According to DD-PBE0 on HSE06 geometries, the Mg–As complex (Mg_Si–As_Si) in 4H-SiC in P63mc (4H polytype, charge 0, spin 1/2, on the quasi-cubic site of Si and the quasi-cubic site of Si, about C1 symmetry, nucleus: C with 3 Si at 1.85 to 1.87 Å and 1 Mg at 2.17 Å, with the most spin) has an isotropic ¹³C hyperfine coupling a of 39.6 MHz, an axial ¹³C hyperfine coupling b (A∥ = a + 2b) of 48.6 MHz and a net spin on the atom (in its Voronoi cell) of 0.514 electrons.